Formula  Space group  System  Functional  Remark  Result
anatase TiO2  I41/amd  Fe on Ti's site, charge +2, spin 2, about Cs symmetry  PBEsol on HSE06 geometries  a lower, rearranged state exists  total spin-up minus spin-down population of the Fe atoms 2.21 electrons; total spin-up minus spin-down population of the O atoms 1.76 electrons; total spin-up minus spin-down population of the Ti atoms 0.03 electrons
H₂O/Rh(111)  -  -  RPBE//rev-vdW-DF2  the same calculation in rev-vdW-DF2 missed its lab check  binding energy to the surface (negative if bound) -0.08 eV
gas-phase dissociation Al(vinyl)2⁺ → Al(vinyl)⁺ + C2H3  -  -  ωB97M-V//ωB97X-D3(BJ)  not checked against measurements  dissociation energy at 0 K 3.80 eV
the gas-phase reaction Cu(hfac)(C2Me2) → Cu(hfac) + butyne  -  C2Me2: 2-butyne, butyne: 2-butyne, hfac: hexafluoroacetylacetonato  a collision-limit estimate on r2SCAN-D4//PBE0-D3(BJ)  not checked against measurements  log10 of an upper bound on the high-pressure rate constant in s⁻¹ at 200 °C -4.1; log10 of an upper bound on the high-pressure rate constant in s⁻¹ at 300 °C -0.1; log10 of an upper bound on the high-pressure rate constant in s⁻¹ at 400 °C 2.7
atomic O adsorbed on hydroxylated monoclinic HfO2(-111), with 2.3 terminal OH and 2.3 bridging OH per nm²  -  0.76/nm² coverage  ωB97M-V//r2SCAN+rVV10  not checked against measurements  ΔE_ads (negative means binding) -2.41 eV; adsorption energy with respect to 1/2 O₂(g) 0.27 eV
amorphous multicomponent oxide with In, Ga and Zn cations in a mole ratio of 2:1:1  -  In atom (neighbours O at 2.05, 2.10, 2.10, 2.14 and 2.26 Å; nearest metal In at 3.07 Å; 2.22 Å from the defect) at an O vacancy (charge +2; the missing O was bonded to 3 In and 1 Zn; nearest metals In at 2.2 Å, In at 2.2 Å, In at 2.4 Å, Zn at 2.9 Å and In at 3.6 Å)  r2SCAN  not checked against measurements; a learned potential made the glass; includes a lasting rearrangement of the glass; without the cell's charged background, about 0.2 eV higher per unit of positive charge; with the core hole its sign may differ  initial-state In 1s core-level shift (CLS) from the mean In binding energy in the defect-free film 0.53 eV; In 1s binding energy shift in the initial-state approximation, relative to the same atom without the defect 0.57 eV
polar orthorhombic (Pca21) HfO2 with Ca on 3.12% of the cation sites and compensating vacancies on 1.56% of the O sites  -  clamped to the polar phase's (001) plane at -2% biaxial strain, in its own lowest orientation, one quasi-random Hf31CaO63 cell  r2SCAN+rVV10  -  volume per cation site 33.18 Å³; (σxx + σyy)/2 with z along the plane normal, tensile positive -1.1 GPa
(0001)-oriented wurtzite Al₀.₆₇Sc₀.₃₃N between shorted (111)-oriented platinum electrodes  -  8 cation planes thick, ordered alloy with zigzag chains of the rarer cation, fcc Pt strained to fit the film, abrupt single-domain model, with Al in place of all the outermost cations at its top interface, polarized away from the top interface, planes counted from the interface that the polarization points away from  r2SCAN+rVV10  not checked against measurements  average Bader charge of the cations in cation plane 1 2.39 e; average Bader charge of the cations in cation plane 2 2.23 e; average Bader charge of the cations in cation plane 3 2.23 e; average Bader charge of the cations in cation plane 4 2.23 e; average Bader charge of the cations in cation plane 5 2.23 e; average Bader charge of the cations in cation plane 6 2.23 e
bixbyite In₂O₃  Ia3̄, #206  As(O) defect, q = +1, As relaxed off-site, no electron–phonon scattering, defect density 1e20 cm⁻³  r2SCAN + T-matrix and Boltzmann transport  this method missed its lab check on dopants that give free carriers; the defect's scattering is probably a little low  lattice thermal conductivity κL at room temperature including only the force-constant perturbation of the defect 10.1 W m⁻¹ K⁻¹
CuAu-ordered GaAlAs2  P-4m2  interstitial Ru, an ordered alloy  DD-RSH-CAM  -  shortest Ru–Al bond length, q = +2 2.60 Å; shortest Ru–Al bond length, q = +1 2.57 Å; shortest Ru–Al bond length, q = 0 2.53 Å
interstitial nitrogen impurity at the Σ5 (210)[001] symmetric tilt grain boundary of CsCl-type NiAl  -  area per solute atom of 0.73 nm²  RPBE  not checked against measurements  Rice-Wang change in work of separation per solute atom, solute at its most stable site on either fracture surface (negative if embrittling) -0.54 eV
bare TiN(100)  -  reaction [C4H10O3P]* + Ru(tmm)(CO)3 → [C4H10O3P]Ru(tmm)(CO)2* + CO (Ru(tmm)(CO)3 = tricarbonyl(trimethylenemethane)ruthenium) at a full inhibitor layer of butylphosphonic acid (bound by BuPO3H2 → PC4H10O3* + ½ H2; 5.6 per nm²), less one molecule per cell,, 1.78 nm² cell, gas at 10 Pa  transition-state theory on r2SCAN+rVV10  not checked against measurements; from a constrained structure, not a true saddle; the final products' energy is unknown; with estimated vibrations  log10 of the net rate per site in s⁻¹ at 150 °C, ignoring competing reactions -43.9; log10 of the net rate per site in s⁻¹ at 250 °C, ignoring competing reactions -36.0; log10 of the net rate per site in s⁻¹ at 350 °C, ignoring competing reactions -30.6
gaseous MoCp(NO)  -  name: (cyclopentadienyl)(nitrosyl)molybdenum  ωB97M-V//ωB97X-D3(BJ)  a ground state's spin is unsure; spin-contaminated  ground-state multiplicity 3
reaction TaCl5(g) + 11 SiH2Cl2(g) → TaSi2(s) + 9 SiHCl3(g) + 13/2 H2(g)  -  -  CCSD(T) with measured sublimation enthalpies and rev-vdW-DF2's formation energy of the solid  -  enthalpy of reaction at 298 K -2.80 eV
Ni(CH3NC(CH2)NCH3)(Me-amd) adsorbed on Si-terminated NiSi2(111)  -  Me-amd: N,N'-dimethylacetamidinate  optB88-vdW//rev-vdW-DF2  the same calculation in rev-vdW-DF2 missed its lab check  formation energy referenced to solid Ni and gas-phase CH₄, NH₃ and H₂ 6.55 eV
amorphous multicomponent oxide with In, Ga and Zn cations in a mole ratio of 2:1:2  -  In atom (bonded to 6 O at 2.14 to 2.37 Å), pristine structure from quench run 4  LAK on r2SCAN geometries  such values missed their lab check, which had only other elements; a learned potential made the glass  ¹¹⁵In NMR quadrupolar coupling parameter C_Q 153 MHz